Calculated properties

| Compound | Symmetry | Case | Functional | Theoretical electronic band gap [eV] |
|---|---|---|---|---|
| Rh<sub>7</sub>Ag intermetallic | Fm-3m | +2.4% (001) biaxial strain, out-of-plane dimension fixed | optB86b-vdW | 0.00 |